HSE06-D3(BJ)//r²SCAN+rVV10 with a ωB97M-V cluster correction run on (2×1) Ge(100) with one hydrogen atom chemisorbed on each atom of the surface dimers, etch step (*Ge)2(*GeH)Ge(OH) + H2O(g) + NH3(g) → (*Ge)(*GeH)Ge(OH)2 + *GeH + NH3(g) (H2O breaking the Ge-Ge back bond, with NH3 as the proton's relay), 1.28 nm² cell (remark: not checked against measurements) finished: total binding energy of the two coadsorbed reactants relative to the free molecules and surface (negative if bound) = -0.98 eV, E_rxn (non-interacting products minus non-interacting reactants) = 0.45 eV, relative energy of the adsorbed product state (separated reactants = 0) = 0.03 eV, energy required to desorb the volatile reaction product = 0.42 eV